Simulation summary

Crystal & Symmetry & Case & Method & Result \\
\hline
Lu$_{2}$Te$_{5}$O$_{13}$ & P$\bar{1}$ & - & r²SCAN+rVV10 & electron m* at 14° relative to [01$\bar{1}$] 0.86 m₀; electron m* at 16° relative to [110] 1.4 m₀; electron m* at 26° relative to [1$\bar{1}$0] 1.9 m₀ \\
Li$_{2}$Mg$_{3}$Ir$_{2}$Al & P$\bar{4}$m2 & - & DFT (r2SCAN) & average net Bader charge per Li atom 0.84 e; average net Bader charge per Mg atom 1.51 e; average net Bader charge per Ir atom -3.87 e; average net Bader charge per Al atom 1.52 e \\
InGeO$_{3}$ & C2/c & - & DFT (r2SCAN) & 4p orbital population per Ge atom (occupied states) 1.0; mean energy of the filled germanium 4p states measured from the valence band edge -5.98 eV; 2p orbital population per O atom (occupied states) 5.0; mean energy of the filled oxygen 2p states measured from the valence band edge -4.24 eV \\
PdAuAl & Cmcm & - & DFT (r2SCAN) & total DOS at the Fermi energy calculated with SOC 0.27 per eV per atom \\
RhSnF$_{6}$ & P$\bar{1}$ & - & hybrid DFT (HSE06) & largest absolute integrated magnetization in any Rh atomic sphere 0.71 μ_B \\
Ni$_{8}$GaSi$_{2}$ & C2/m & - & DFT (r2SCAN) & EFG tensor eigenvalue V$_{zz}$ for Ga -4.51 ×10²¹ V/m²; (V$_{xx}$ − V$_{yy}$)/V$_{zz}$ at the Ga site 0.00; Ga quadrupolar coupling magnitude 18.7 MHz; highest Ga NQR frequency 9.33 MHz; EFG tensor eigenvalue V$_{zz}$ for Si 2.43 ×10²¹ V/m²; (V$_{xx}$ − V$_{yy}$)/V$_{zz}$ at the Si site 0.61 \\
Sc$_{4}$Sn$_{2}$CN & P$\bar{3}$m1 & 119Sn Mössbauer effect & DFT (r2SCAN) & isomeric shift of Sn referred to CaSnO$_{3}$ or SnO$_{2}$ 2.18 mm/s; QS(Sn) 2.90 mm/s; EFG tensor eigenvalue V$_{zz}$ for Sn -34.9 ×10²¹ V/m²; (V$_{xx}$ − V$_{yy}$)/V$_{zz}$ at the Sn site 0.00 \\
CsAgHgSe2 & Cmme & - & r²SCAN+rVV10 & m$_{h}$* (∥ b) 0.39 m₀; hole effective mass along the a axis 0.96 m₀; m$_{h}$* along c 1.4 m₀ \\
FeP$_{3}$ & Im$\bar{3}$ & - & DFT (r2SCAN) & ΔH$_{f}$ -0.29 eV/atom \\
BiCu$_{3}$Ni$_{4}$O$_{12}$ & Im$\bar{3}$ & - & r²SCAN+U & C$_{11}$ 329 GPa; C$_{12}$ 138 GPa; C$_{44}$ 88.0 GPa \\
Ba$_{2}$InZrS$_{5}$ & Cmc2$_{1}$ & - & r²SCAN+rVV10 & ratio of bulk modulus to shear modulus 1.78; longitudinal speed of sound 4.19 km s⁻¹; transverse elastic wave velocity v$_{t}$ 2.37 km s⁻¹; average sound velocity 2.64 km s⁻¹; Debye temperature θ$_{D}$ 267 K; amorphous limit of the lattice thermal conductivity 0.57 W/m-K \\
TlYHgS$_{3}$ & Cmcm & - & r²SCAN+rVV10 shifted to the HSE06 gap & a-axis refractive index at 589 nm 2.74; RI at 589 nm (along b) 2.90; refractive index along the c axis at 589 nm 3.05 \\